4H-SiC(11-20) with 11.2 HCl nm⁻² adsorbed on the initially clean surface (simulation cell with a 1.07 nm² cross-section parallel to the surface) was studied in r2SCAN+rVV10 (remark: a rebuilt layer, which a real surface needn't reach; from a provisional projection), where its mean Cl-Si ICOHP (added Cl bonded to 1 Si) equals -7.41 eV and its mean Cl-Si bond order ICOBI (added Cl bonded to 1 Si) equals 0.87.